hybrid DFT (HSE06) run on 4H-SiC [P63mc], B on Si's site next to interstitial F, in its lowest form at each charge (remark: the pair may not be bound; not checked against measurements) finished: change in formation energy at a hydrostatic volume change of -1.5% (charge -2, Fermi level at the valence band top) = 68 meV, change in formation energy at a hydrostatic volume change of +1.5% (charge -2, Fermi level at the valence band top) = -69 meV, change in formation energy at -2% biaxial strain in the (001) plane (charge -2, Fermi level at the valence band top) = -35 meV, change in formation energy at +2% biaxial strain in the (001) plane (charge -2, Fermi level at the valence band top) = -353 meV, change in formation energy at -1% strain under uniaxial stress along [100] in the most favourable orientation (charge -2, Fermi level at the valence band top) = -109 meV, change in formation energy at +1% strain under uniaxial stress along [100] in the most favourable orientation (charge -2, Fermi level at the valence band top) = -105 meV